Simulation summary

We ran BLYP on In2KPbRbSn [Imm2] and found that its enthalpy of mixing ΔH_mix from the P4mm end members Rb2In2PbSn and K2In2PbSn is 1.993 meV atom⁻¹.